Simulation summary

Crystal, System, Functional, Remark, Result
H/Si(100)-(2×1) with H-Si-Si-H dimers, "etch step (*O)(*Si)(*SiH)SiF + HF(g) → (*Si)(*SiH)SiF2···*OH (HF adding across the Si-O back bond; O inserted in one of its back bonds), A_cell = 1.18 nm²", r2SCAN+rVV10, not checked against measurements, reactant adsorption energy (negative if bound) -0.41 eV; reaction energy from separated reactants to product 0.35 eV; reaction energy ΔE at the best site identified (product minus isolated reactants) 0.10 eV
α-cristobalite SiO2(101) surface with a single-silanol density of 4.9 nm⁻², "reaction O-H* + SiMe3(OEt) → O-SiMe3* + EtOH (first ligand exchange), in-plane supercell area 1.63 nm²", HSE06-D3(BJ)//r2SCAN+rVV10, not checked against measurements, "adsorption energy before reaction (negative if bound) -0.93 eV; reaction energy from separated reactants to separated products -0.56 eV; reaction energy ΔE, separated reactants → adsorbed products (before desorption) -1.41 eV; ΔE_des of the gaseous product 0.86 eV"